At the r2SCAN+rVV10 level, MnS2 [C2/m, monoclinic] shows a field gradient Vzz (Mn) of -0.55 ×10²¹ V/m², a field gradient's asymmetry (Mn) of 0.89, a quadrupole coupling size (Mn) of 4.38 MHz, a highest NQR line (Mn) of 1.18 MHz, a field gradient Vzz (S) of -2.64 ×10²¹ V/m² and a field gradient's asymmetry (S) of 0.05.
According to r2SCAN+U, V3CoO8 [Iba2, orthorhombic] has a field gradient Vzz (Co) of 8.89 ×10²¹ V/m², a field gradient's asymmetry (Co) of 0.52, a quadrupole coupling size (Co) of 90.2 MHz and a highest NQR line (Co) of 18.8 MHz.
According to r2SCAN+U+rVV10, CoNiRbCl6 [P312, trigonal] has a field gradient Vzz (Rb) of -4.85 ×10²¹ V/m², a field gradient's asymmetry (Rb) of 0.00, a quadrupole coupling size (Rb) of 15.7 MHz, a highest NQR line (Rb) of 7.83 MHz, a field gradient Vzz (Ni) of 0.46 ×10²¹ V/m² and a field gradient's asymmetry (Ni) of 0.00.
According to r²SCAN, AlB2-type MnB2 has a field gradient Vzz (Mn) of 3.40 ×10²¹ V/m², a field gradient's asymmetry (Mn) of 0.00, a quadrupole coupling size (Mn) of 27.1 MHz, a highest NQR line (Mn) of 8.13 MHz, a field gradient Vzz (B) of 1.10 ×10²¹ V/m² and a field gradient's asymmetry (B) of 0.00.
According to r²SCAN, Pd12Sr [I4/mmm, tetragonal] has a field gradient Vzz (Sr) of 0.41 ×10²¹ V/m², a field gradient's asymmetry (Sr) of 0.00, a quadrupole coupling size (Sr) of 3.05 MHz and a highest NQR line (Sr) of 0.509 MHz.
At the r²SCAN level, Zn12AgCu6 [R-3, rhombohedral] shows a field gradient Vzz (Cu) of 0.61 ×10²¹ V/m², a field gradient's asymmetry (Cu) of 0.99, a quadrupole coupling size (Cu) of 3.23 MHz, a highest NQR line (Cu) of 1.86 MHz, a field gradient Vzz (Ag) of 0.87 ×10²¹ V/m² and a field gradient's asymmetry (Ag) of 0.00.
At the r2SCAN+U level, Ti2Mn2RbO7 [Imm2, orthorhombic] shows a field gradient Vzz (Rb) of -3.04 ×10²¹ V/m², a field gradient's asymmetry (Rb) of 0.20, a quadrupole coupling size (Rb) of 9.81 MHz, a highest NQR line (Rb) of 4.94 MHz, a field gradient Vzz (Mn) of 5.93 ×10²¹ V/m² and a field gradient's asymmetry (Mn) of 0.19.
At the r2SCAN+rVV10 level, C15HClF10N2O2 [Cmc2_1, orthorhombic] shows a field gradient Vzz (Cl) of 36.7 ×10²¹ V/m², a field gradient's asymmetry (Cl) of 0.06, a quadrupole coupling size (Cl) of 72.5 MHz and a highest NQR line (Cl) of 36.3 MHz.
According to r2SCAN+U, K4CoP2O8 [C2/m, monoclinic] has a field gradient Vzz (Co) of 12.1 ×10²¹ V/m², a field gradient's asymmetry (Co) of 0.40, a quadrupole coupling size (Co) of 122 MHz, a highest NQR line (Co) of 25.8 MHz, a field gradient Vzz (P) of 1.23 ×10²¹ V/m² and a field gradient's asymmetry (P) of 0.71.
According to r2SCAN+rVV10, CH6CaN2O10Re2 [P-1, triclinic] has a field gradient Vzz (Ca) of 0.75 ×10²¹ V/m², a field gradient's asymmetry (Ca) of 0.67, a quadrupole coupling size (Ca) of 0.742 MHz, a highest NQR line (Ca) of 0.152 MHz, a field gradient Vzz (C) of 3.92 ×10²¹ V/m² and a field gradient's asymmetry (C) of 0.10.
At the r²SCAN level, RhAg4F7 [C2/m, monoclinic] shows a field gradient Vzz (Rh) of 12.2 ×10²¹ V/m² and a field gradient's asymmetry (Rh) of 0.11.
According to r²SCAN, Mg2CuGe2 [C2/m] has a field gradient Vzz (Cu) of 2.16 ×10²¹ V/m², a field gradient's asymmetry (Cu) of 0.68, a quadrupole coupling size (Cu) of 11.5 MHz and a highest NQR line (Cu) of 6.17 MHz.
At the r2SCAN+rVV10 level, Pu2BiRb3Se6 [C2/m, monoclinic] shows a field gradient Vzz (Bi) of -8.37 ×10²¹ V/m², a field gradient's asymmetry (Bi) of 0.03, a quadrupole coupling size (Bi) of 85.4 MHz and a highest NQR line (Bi) of 14.2 MHz.
According to r²SCAN, Al3PtCa2 [R-3m, rhombohedral] has a field gradient Vzz (Ca) of 0.16 ×10²¹ V/m², a field gradient's asymmetry (Ca) of 0.00, a quadrupole coupling size (Ca) of 0.160 MHz, a highest NQR line (Ca) of 0.034 MHz, a field gradient Vzz (Al) of -0.90 ×10²¹ V/m² and a field gradient's asymmetry (Al) of 0.61.
According to r2SCAN+rVV10, AuCuK2I6 [I4/mmm, tetragonal] has a field gradient Vzz (K) of 0.066 ×10²¹ V/m², a field gradient's asymmetry (K) of 0.00, a quadrupole coupling size (K) of 0.096 MHz, a highest NQR line (K) of 0.048 MHz, a field gradient Vzz (Cu) of -5.42 ×10²¹ V/m² and a field gradient's asymmetry (Cu) of 0.00.
According to r2SCAN+U, CrNiMg14O16 [Pmmm, orthorhombic] has a field gradient Vzz (Ni) of -6.87 ×10²¹ V/m², a field gradient's asymmetry (Ni) of 0.27, a quadrupole coupling size (Ni) of 26.9 MHz, a highest NQR line (Ni) of 13.6 MHz, a field gradient Vzz (Cr) of -9.12 ×10²¹ V/m² and a field gradient's asymmetry (Cr) of 0.49.
According to r²SCAN, Ag6ScCa [C2/m, monoclinic] has a field gradient Vzz (Ca) of 0.99 ×10²¹ V/m², a field gradient's asymmetry (Ca) of 0.72, a quadrupole coupling size (Ca) of 0.977 MHz, a highest NQR line (Ca) of 0.198 MHz, a field gradient Vzz (Sc) of 1.28 ×10²¹ V/m² and a field gradient's asymmetry (Sc) of 0.06.
According to r²SCAN, Al7Au3Gd [R-3c, rhombohedral] has a field gradient Vzz (Gd) of 3.50 ×10²¹ V/m², a field gradient's asymmetry (Gd) of 0.03, a quadrupole coupling size (Gd) of 108 MHz and a highest NQR line (Gd) of 53.8 MHz.
At the r²SCAN level, Zn4Ag2Pd2Ba3 [P-3m1, trigonal] shows a field gradient Vzz (Pd) of 5.74 ×10²¹ V/m², a field gradient's asymmetry (Pd) of 0.00, a quadrupole coupling size (Pd) of 91.6 MHz, a highest NQR line (Pd) of 27.5 MHz, a field gradient Vzz (Ag) of 4.77 ×10²¹ V/m² and a field gradient's asymmetry (Ag) of 0.00.
At the r2SCAN+U level, NiLi2Na2F6 [P-31m, trigonal] shows a field gradient Vzz (F) of 5.05 ×10²¹ V/m² and a field gradient's asymmetry (F) of 0.18.
According to r²SCAN, AlNi9La2 [Cmmm, orthorhombic] has a field gradient Vzz (La) of 7.50 ×10²¹ V/m², a field gradient's asymmetry (La) of 0.16, a quadrupole coupling size (La) of 37.4 MHz, a highest NQR line (La) of 7.99 MHz, a field gradient Vzz (Al) of 2.86 ×10²¹ V/m² and a field gradient's asymmetry (Al) of 0.69.
At the r²SCAN level, PdV6Ge [Pm-3, cubic] shows a field gradient Vzz (V) of -1.92 ×10²¹ V/m², a field gradient's asymmetry (V) of 0.84, a quadrupole coupling size (V) of 2.41 MHz, a highest NQR line (V) of 0.477 MHz, a field gradient Vzz (Pd) of 1.61 ×10²¹ V/m² and a field gradient's asymmetry (Pd) of 0.00.
At the r²SCAN level, Cr2SeS2 [Immm, orthorhombic] shows a field gradient Vzz (Cr) of -1.01 ×10²¹ V/m², a field gradient's asymmetry (Cr) of 0.91, a quadrupole coupling size (Cr) of 3.67 MHz, a highest NQR line (Cr) of 2.08 MHz, a field gradient Vzz (Se) of -18.5 ×10²¹ V/m² and a field gradient's asymmetry (Se) of 0.17.
According to r²SCAN, La3WO6Cl3 [P63/m] has a field gradient Vzz (La) of -3.41 ×10²¹ V/m², a field gradient's asymmetry (La) of 0.50, a quadrupole coupling size (La) of 17.0 MHz, a highest NQR line (La) of 3.55 MHz, a field gradient Vzz (W) of -48.4 ×10²¹ V/m² and a field gradient's asymmetry (W) of 0.00.
At the r2SCAN+rVV10 level, La5GeBi4 [I4/m, tetragonal] shows a field gradient Vzz (Ge) of 2.76 ×10²¹ V/m², a field gradient's asymmetry (Ge) of 0.00, a quadrupole coupling size (Ge) of 13.1 MHz, a highest NQR line (Ge) of 2.18 MHz, a field gradient Vzz (Bi) of 5.58 ×10²¹ V/m² and a field gradient's asymmetry (Bi) of 0.06.
At the r²SCAN level, AgSmS2 [P4_32_12, tetragonal] shows a field gradient Vzz (Ag) of -13.1 ×10²¹ V/m² and a field gradient's asymmetry (Ag) of 0.77.
According to r2SCAN+rVV10, InNaK2As2 [Ibam, orthorhombic] has a field gradient Vzz (K) of -1.13 ×10²¹ V/m², a field gradient's asymmetry (K) of 0.14, a quadrupole coupling size (K) of 1.64 MHz, a highest NQR line (K) of 0.824 MHz, a field gradient Vzz (Na) of 0.71 ×10²¹ V/m² and a field gradient's asymmetry (Na) of 0.14.
At the r²SCAN level, BaZnAsO [P-3m1] shows a field gradient Vzz (Ba) of 10.9 ×10²¹ V/m², a field gradient's asymmetry (Ba) of 0.00, a quadrupole coupling size (Ba) of 61.9 MHz, a highest NQR line (Ba) of 31.0 MHz, a field gradient Vzz (Zn) of 1.39 ×10²¹ V/m² and a field gradient's asymmetry (Zn) of 0.00.
According to r²SCAN, GaMg2PN4 [Pmn2_1, orthorhombic] has a field gradient Vzz (Mg) of -1.40 ×10²¹ V/m², a field gradient's asymmetry (Mg) of 0.35, a quadrupole coupling size (Mg) of 6.72 MHz, a highest NQR line (Mg) of 1.97 MHz, a field gradient Vzz (Ga) of -3.30 ×10²¹ V/m² and a field gradient's asymmetry (Ga) of 0.99.
According to r2SCAN+rVV10, K2BaSbF [P4/mmm] has a field gradient Vzz (K) of -0.73 ×10²¹ V/m², a field gradient's asymmetry (K) of 0.12, a quadrupole coupling size (K) of 1.06 MHz, a highest NQR line (K) of 0.533 MHz, a field gradient Vzz (Ba) of 6.91 ×10²¹ V/m² and a field gradient's asymmetry (Ba) of 0.00.
According to r2SCAN+U, PtCuAsO6 [C2/c, monoclinic] has a field gradient Vzz (Cu) of -22.2 ×10²¹ V/m², a field gradient's asymmetry (Cu) of 0.19, a quadrupole coupling size (Cu) of 118 MHz, a highest NQR line (Cu) of 59.3 MHz, a field gradient Vzz (As) of 4.12 ×10²¹ V/m² and a field gradient's asymmetry (As) of 0.40.
At the r2SCAN+U level, CrCuO2 [C2/m, monoclinic] shows a field gradient Vzz (Cu) of -7.97 ×10²¹ V/m², a field gradient's asymmetry (Cu) of 0.00, a quadrupole coupling size (Cu) of 42.4 MHz, a highest NQR line (Cu) of 21.2 MHz, a field gradient Vzz (Cr) of 1.48 ×10²¹ V/m² and a field gradient's asymmetry (Cr) of 0.32.